Simulation summary

[hybrid DFT (HSE06)] LaTaSi₃ in P6₃/mmc, no. 194, (112̄0) surface plane, t_film = 12.4 Å (remark: doubtful: it includes the strain energy of another functional's geometry): γ_surf = 1.78 J/m2
[r²SCAN+rVV10] MnNi₆Zn in P6̄m2, no. 187, neutral H interstitial (Hᵢ), 24-atom supercell, referenced to the pure elements: formation energy E_f = -0.07 eV
[DFT-LDA] Hg₂MgO₃ in Cmc2₁, no. 36 (remark: doubtful: it includes the strain energy of another functional's geometry): ΔE_f = -1.24 eV atom⁻¹
[HSE12s] Sr₄Mg₅La in P4/mmm, no. 123, (110) surface plane, t_film = 5.7 Å: calculated electronic band gap = 0.00 eV